Ga₂SeS in P6̄m2, Hg-for-Ga substitution (Hg_{Ga}) (site 2 of 4), 1 out of 24 | HSE06+D3(BJ) (remark: doubtful: the moment doesn't fit the electron count, so bands are partly filled on this k-mesh) | calculated largest eigenvalue gap in the neighborhood of the Fermi level 1.283 eV | calculated HOMO-LUMO gap 0.000 eV | net spin magnetisation per cell 0.500 μB | maximum local spin moment 0.061 μB